[HSE06] tetragonal RbLaTiO₄ [P4/nmm]: computed least direct gap = 4.22 eV, density = 5.38 g/cm³
[HSE06] triclinic Cd₁₃Sb₁₀ [P-1]: computed least direct gap = 0.66 eV
[HSE06] tetragonal AgBa₂GaO₄ [P4/mmm]: computed least direct gap = 3.17 eV
[HSE06] Hf(AsO4)Cl [P-1]: computed least direct gap = 5.00 eV
[r2SCANh] LiAlS2 [I-42d]: computed least direct gap = 4.64 eV, density = 2.06 g/cm³, energy above competing phases = -88 meV/atom
[HSE06] γ-SeO₂ [Pmc2₁]: computed least direct gap = 5.28 eV
[HSEsol] monoclinic Li₃LuO₃ [C2/c]: computed least direct gap = 6.49 eV, density = 5.89 g/cm³, energy above competing phases = 27 meV/atom
[HSE06] BaBeTiO4 [P-3]: computed least direct gap = 6.36 eV